Calculated properties

bulk Ge (Fd-3m) containing S_Ge defects at a site fraction of 1.56% (6.8×10²⁰ cm⁻³), neutral dopants on a regular lattice, r2SCAN cell of the dopant-free crystal
functional: DFT (r2SCAN)
remark: not checked against measurements
calculated ΔEg from dopant-induced strain only: -0.017 eV

Fd-3m diamond containing 2.8×10²¹ cm⁻³ of substitutional Bi (1.56% of all C sites), neutral dopants on a regular lattice, r2SCAN cell of the dopant-free crystal
functional: DFT (r2SCAN)
remark: not checked against measurements
calculated ΔEg from dopant-induced strain only: -0.135 eV